{"compound": "PdAgAuAl", "space_group": "P4mm", "method": "DFT (r2SCAN)", "bulk resistivity times mean free path along the axis where the product is largest [×10⁻¹⁶ Ω m²]": 10.9}